Calculated properties

Compound; Symmetry; Functional; Result
BiZnO₂Cl; #11; r2SCAN shifted to the HSE06 gap + spin-orbit coupling; "refractive index in the long-wavelength limit 2.07; high-frequency relative permittivity 4.26; real part of the complex refractive index at 589 nm 2.13; Δn(λ → ∞) 0.066; birefringence Δn at 589 nm 0.077; ν_d 24"
C₁₀H₁₀Cl₁₀Cu₃N₂; #2; r2SCAN+rVV10; volume magnetization μ_0M 0.023 T
Ti₄CoCu; #123; r2SCAN meta-GGA; "ε″ (interband, 3 eV) 14; ε″ (interband, 5 eV) 9.2"
Cr₁₂BP₃; #1; r2SCAN meta-GGA; "volume magnetization μ_0M 0.007 T; spin polarization at E_F -28 %"
BaCaSn₆; #187; r2SCAN meta-GGA; D(E_F) with spin-orbit interaction 0.38 per eV per atom
Ga₁₇Al₁₂; #217; r2SCAN meta-GGA; "ω_p 6.27 eV; Fermi-surface rms average of v_F 7.85 ×10⁵ m/s; resistivity–mean free path product (ρλ) 10.9 ×10⁻¹⁶ Ω m²"
YPd₇Zn₅; #44; r2SCAN meta-GGA; ρλ along the worst axis 19.6 ×10⁻¹⁶ Ω m²
Mg₅Pt₂Bi₂; #64; r2SCAN meta-GGA; "ω_p 3.20 eV; Fermi-surface rms average of v_F 5.54 ×10⁵ m/s; resistivity–mean free path product (ρλ) 28.8 ×10⁻¹⁶ Ω m²; lowest free-carrier plasma energy 3.04 eV; largest principal plasma frequency 3.40 eV; resistivity scaling figure of merit ρλ for the best axis 26.0 ×10⁻¹⁶ Ω m²"
CsY₅S₈; #12; r2SCAN meta-GGA; r2SCAN band gap without spin-orbit coupling 2.57 eV
Cs₂PdCl₆; #225; r2SCAN+rVV10 shifted to the HSE06 gap; "refractive index in the long-wavelength limit 2.00; high-frequency relative permittivity 4.02; real part of the complex refractive index at 589 nm 2.16; direct absorption onset at α = 1 μm⁻¹ 2.91 eV; theoretical E_onset − E_g 0.44 eV; direct absorption onset at α = 10 μm⁻¹ 3.06 eV"
Pd₆AuZn; #12; r2SCAN meta-GGA; "ε″ (interband, 3 eV) 11; ε″ (interband, 5 eV) 5.3"
Zr6IrZn5; Cmmm; r2SCAN meta-GGA; theoretical E_gap with SO coupling 0.00 eV
NiPd₄In; #12; r2SCAN meta-GGA; bulk modulus B 164 GPa
Rb₄OBr₂; #139; r2SCAN+rVV10; average electron effective mass 0.41 m_e
InTiTe₂; #164; r2SCAN+rVV10; "band center ε_5s − E_F of occupied Te states -11.62 eV; occupation n_5p per Te atom 4.4; band center ε_5p − E_F of occupied Te states -3.23 eV"
Sc₅Hf₅Ge₆; #38; r2SCAN meta-GGA; heat of formation -0.81 eV/atom